DFT results

Ir4Al (I4/m) | optPBE-vdW | formation energy from the elements: -0.30 eV per atom
PdCoSb4 (P21/c) | MACE-MPA-0 (machine-learned potential) | formation energy from the elements: -0.23 eV per atom
LaYSbO4I (I4/mmm) | HSE06 | formation energy from the elements: -2.69 eV per atom
Ta2Ti4SnPb (C2) | SevenNet-0 (machine-learned potential) | formation energy from the elements: -0.12 eV per atom